First-principles data

Compound; Symmetry; Method; Result
TlNi(SO4)2; C2/m; r2SCAN+U; "electrons per atom (filled shells, Tl 6s) 1.9; band centre from the Fermi level (filled shells, Tl 6s) -1.71 eV; electrons per atom (filled shells, Tl 6p) 0.4; band centre from the Fermi level (filled shells, Tl 6p) -3.85 eV; electrons per atom (filled shells, Ni 3d) 8.1; band centre from the Fermi level (filled shells, Ni 3d) -2.96 eV"
NiRu4Ga5; P4/mmm; r2SCAN meta-GGA; "electrons per atom (filled shells, Ga 4p) 2.1; band centre from the Fermi level (filled shells, Ga 4p) -4.17 eV"
B-Nb2O5; -; r2SCAN meta-GGA; "electrons per atom (filled shells, Nb 4d) 2.5; band centre from the valence band top (filled shells, Nb 4d) -3.57 eV; electrons per atom (filled shells, O 2p) 4.8; band centre from the valence band top (filled shells, O 2p) -2.31 eV"
La2Pd2In; Cmmm; r2SCAN meta-GGA; "electrons per atom (filled shells, In 5s) 1.2; band centre from the Fermi level (filled shells, In 5s) -5.37 eV; electrons per atom (filled shells, In 5p) 2.0; band centre from the Fermi level (filled shells, In 5p) -1.54 eV"
ZnCrSiO5; P-1; r2SCAN+U; "electrons per atom (filled shells, O 2p) 5.1; band centre from the valence band top (filled shells, O 2p) -3.34 eV"
KBaI2Br; Cmcm; r2SCAN+rVV10; "electrons per atom (filled shells, Br 4p) 5.8; band centre from the valence band top (filled shells, Br 4p) -1.60 eV"
RbHg2I; Cmcm; r2SCAN+rVV10; "electrons per atom (filled shells, Rb 4p) 6.0; band centre from the valence band top (filled shells, Rb 4p) -10.44 eV; electrons per atom (filled shells, Hg 5d) 10; band centre from the valence band top (filled shells, Hg 5d) -5.68 eV; electrons per atom (filled shells, I 5p) 5.7; band centre from the valence band top (filled shells, I 5p) -1.46 eV"
La5Y2In4; P2/m; r2SCAN meta-GGA; "electrons per atom (filled shells, In 5s) 1.2; band centre from the Fermi level (filled shells, In 5s) -5.50 eV; electrons per atom (filled shells, In 5p) 2.2; band centre from the Fermi level (filled shells, In 5p) -1.60 eV"
Na3Sr2UO6; C2/m; r2SCAN+U; "electrons per atom (filled shells, U 6d) 1.7; band centre from the valence band top (filled shells, U 6d) -3.68 eV; electrons per atom (filled shells, U 5f) 2.6; band centre from the valence band top (filled shells, U 5f) -1.50 eV; electrons per atom (filled shells, O 2p) 5.0; band centre from the valence band top (filled shells, O 2p) -2.65 eV"
Pd2ZrGa; Pmmn; r2SCAN meta-GGA; "electrons per atom (filled shells, Ga 4p) 2.4; band centre from the Fermi level (filled shells, Ga 4p) -3.12 eV"
Ba2RhAgGa; P4/nmm; r2SCAN meta-GGA; "electrons per atom (filled shells, Ga 4s) 1.4; band centre from the Fermi level (filled shells, Ga 4s) -6.31 eV; electrons per atom (filled shells, Ga 4p) 2.4; band centre from the Fermi level (filled shells, Ga 4p) -2.24 eV"
Ca4RuN4; P-1; r2SCAN meta-GGA; "electrons per atom (filled shells, Ru 4d) 6.3; band centre from the valence band top (filled shells, Ru 4d) -3.98 eV; electrons per atom (filled shells, N 2p) 4.5; band centre from the valence band top (filled shells, N 2p) -3.47 eV"